{"formula": "Hg3PbS4", "sg": "P-43m", "xc": "PET-OMAD-S (machine-learned potential)", "energy of formation [eV/atom]": -0.2}
{"formula": "Cs2Au6Se3S", "sg": "Cm", "xc": "PET-MAD-S 1.6 (machine-learned potential)", "lowest optical phonon at the zone centre (negative if imaginary) [cm⁻¹]": 10.36}
{"formula": "α-PbO2-type SnO2", "sg": "Pbcn", "case": "(001) plane strained biaxially by +1.6%", "measured": "unstrained SnO2 (P42/mnm): static permittivity 9 (ceramic)", "xc": "DFT-r2SCAN", "static permittivity": 12}
{"formula": "RbKZn2P2", "sg": "P-3m1", "xc": "WC", "volume [Å³/atom]": 25}
{"formula": "hexagonal GaN", "case": "shear strain of +1.5% between the [0001] and [1-100] directions", "xc": "PET-OMAD-S (machine-learned potential)", "energy relative to the unstrained cell [meV/atom]": 0.724, "shear stress [GPa]": 1.337}
{"formula": "BaHfAs2O8", "sg": "C2/m", "case": "P = 16 GPa", "xc": "DFT-PBEsol", "remark": "without LO-TO splitting", "top optical phonon [cm-1]": 940}
{"formula": "Lu2CN2O2", "sg": "P63/mmc", "xc": "DFT-PBEsol", "volume [Å³/atom]": 13}
{"formula": "wurtzite MgSe", "sg": "P63mc", "case": "+3.6% (11-20) biaxial strain, out-of-plane dimension fixed", "measured": "unstrained MgSe (zincblende, F-43m): band gap 4.0 eV", "xc": "DFT-r2SCAN", "calculated band gap [eV]": 3.0}
{"formula": "Sr2Fe2OS2Cl2", "sg": "I4/mmm", "case": "-2% uniaxial strain parallel to [001]", "xc": "DFT-HSE06", "largest spin moment on one atom [μB]": 3.573, "energy relative to the unstrained cell [meV/atom]": 2.050, "uniaxial stress, positive in tension [GPa]": -1.692}
{"formula": "Ta2Se3", "sg": "P21/m", "case": "-2% biaxial strain in the (010) plane", "xc": "DFT-r2SCAN", "calculated band gap [eV]": 0.0}
{"formula": "Au2AgZn4", "sg": "R-3m", "xc": "DFT-PBEsol", "bulk modulus [GPa]": 112}
{"formula": "Ti4C2GeCd", "sg": "P-6m2", "xc": "BEEF-vdW", "volume [Å³/atom]": 14}